Simulation summary

crystal  case  functional  remark  mean position of the majority-spin Re d level within the valence band, referenced to Ev [eV]  bottom of the majority-spin Re d level in the valence band (above the valence band edge) [eV]  upper edge of the majority-spin Re d band in the valence band, relative to the VBM [eV]  Re d level filling (majority spin, valence band) [%]  share on Re of the majority-spin Re d level in the valence band [%]
HfS2 (P-3m1) with Re on 4.17% of the Hf sites (6.2×10²⁰ cm⁻³)  bulk layered crystal, periodic array of neutral dopants, at the undoped r2SCAN+rVV10 lattice, no spin-orbit coupling  r2SCAN on r2SCAN+rVV10 geometries  not checked against measurements  -0.13  -0.26  0.00  100  42